Calculated properties

Q: What does hybrid DFT (HSE06) give for a La$_{Ba}$ center (site 2 of 2) in hexagonal FeBaO$_3$ (1 in 6)?
A: The electronic density of states near the Fermi level (within about 0.4 eV) is 0.104 states/eV per atom, the spin polarization ratio near the Fermi energy is 53.39 %, the total magnetization of the cell is 21 μB and the maximum spin magnetic moment on a single atom is 4.057 μB.

Q: What does DFT (r2SCAN) give for NiMnLa$_2$O$_6$ (P2$_1$/c)?
A: The atomic volume is 11.6 Å3/atom.

Q: What does DFT (r2SCAN) give for a V$_{Cu}$[0] center (next to 4 Ag, 6 Cu and 2 Ti) in Cu$_4$AgTi$_3$ (Pmm2) (32-atom cell, from the pure elements)?
A: The E$_f$ is 0.95 eV.

Q: What does OFR2 give for a Cd$_{Ca}$ center in BiCaBa$_2$O$_6$ (R$\bar{3}$) (1 in 4)?
A: The electronic density of states near the Fermi level (within about 0.4 eV) is 0.839 states/eV per atom.

Task: estimate the rev-vdW-DF2 result for Rb$_2$TeCl$_2$Br$_4$ (I4/m) (remark: doubtful: it includes the strain energy of another functional's geometry).
Answer: formation energy per atom -1.37 eV per atom

Task: estimate the LDA (VWN) result for the (1 1 1) surface plane of L12 Cu$_3$Ag (4.3 Å film).
Answer: electronic density of states near the Fermi level (within about 0.2 eV) 0.301 states/eV per atom

Q: What does hybrid DFT (HSE06) give for a Zr$_{Hf}$[0] center in ZrHfGe$_2$O$_8$ (Pm) (48-atom cell)?
A: The average outward relaxation of the first-neighbor shell around the defect is 0.008 Å and the maximum change in position of a host atom is 0.014 Å.

Q: What does HSEsol give for a V$_{C}$[0] center (site 2 of 6) in Ti$_2$NbTa$_3$C$_6$ (P3m1) (48-atom cell)?
A: The electronic density of states near the Fermi level (within about 0.4 eV) is 0.256 states/eV per atom.

Task: estimate the HSE06+D3(BJ) result for a V$_{Te}$[0] center (site 5 of 5) in Sb$_6$STe$_8$ (Cm) (30-atom cell).
Answer: calculated maximum gap around the Fermi energy 0.779 eV and calculated energy gap between occupied and unoccupied states 0.779 eV

Task: estimate the r2SCAN+SOC result for the (11-20) surface of LaPtBi (P63mc) (4.7 Å film).
Answer: calculated VBM–CBM gap 0.39 eV

Task: estimate the HSEsol result for the (0 1 0) surface plane of Ga$_3$NP$_2$ (Imm2) (21.9 Å film).
Answer: CBM depth below vacuum 4.66 eV

Q: What does hybrid DFT (HSE06) give for CrCaF$_5$ (C2/c)?
A: The formation energy per atom is -3.50 eV per atom.

Q: What does PBEsol+SOC give for the (0 1 0) surface plane of ferrous pyrophosphate (Fe$_2$P$_2$O$_7$) (C2/m) (4.0 Å film) (remark: doubtful: it includes the strain energy of another functional's geometry)?
A: The surface energy σ is 0.62 J/m².

Q: What does HSEsol give for the (1 0 0) surface plane of Al$_5$InAs$_6$ (C2) (12.2 Å film)?
A: The calculated VBM–CBM gap is 1.66 eV.

Task: estimate the DFT-LDA result for the (1 1 0) surface plane of Al$_5$Ga$_4$Zn (P2/m) (6.1 Å film) (remark: doubtful).
Answer: electronic density of states near the Fermi level (within about 0.2 eV) 0.402 states/eV per atom

Task: estimate the hybrid DFT (HSE06) result for the (1 1 0) surface plane of AgAsO$_3$ (C2/m) (4.1 Å film).
Answer: calculated VBM–CBM gap 3.15 eV

Q: What does DFT (r2SCAN) give for Al$_4$Cu$_3$Ir$_4$Mo (C2)?
A: The electronic density of states near the Fermi level (within about 0.4 eV) is 0.448 states/eV per atom.

Q: What does SevenNet-l3i5 (machine-learned potential) give for HgB$_2$SnO$_6$ (R$\bar{3}$)?
A: The formation energy per atom is -1.75 eV per atom.

Task: estimate the PBEsol+DMFT result for a slab cut parallel to the (110) plane of CuTiHf (about 11 Å thick, with Au for the outermost Cu).
Answer: highest long-lived on-site d-electron moment in the paramagnetic (PM) phase 0.552 μB, largest equal-time local magnetic moment of any d shell 1.745 μB and mass enhancement m*/m 1.190

Q: What does optB88-vdW give for the (010) surface of CuBiS2 (Fdd2) (9.7 Å film) (remark: doubtful: it includes the strain energy of another functional's geometry)?
A: The surface energy σ is 0.30 J/m².

Task: estimate the DFT (PBEsol) result for IrSr$_6$Ba$_8$ (R$\bar{3}$).
Answer: bulk modulus 11 GPa

Q: What does DFT-LDA give for Sn substituting for Pb (site 4 of 4) in Pb7STe6 (C2/m) (1 in 21)?
A: The calculated maximum gap around the Fermi energy is 0.512 eV and the calculated energy gap between occupied and unoccupied states is 0.512 eV.

Task: estimate the MACE-MPA-0+D3(BJ) (machine-learned potential) result for InGa5Te3Se3 (Cm).
Answer: Hill shear modulus 14.01 GPa, Hill-averaged Young's modulus 35.55 GPa and Hill-averaged Poisson ratio 0.268

Q: What does HSE06+D3(BJ) give for a two-dimensional (2D) nanosheet of TaHfSSe$_3$ (Pm) (1 layer)?
A: The WF is 5.00 eV.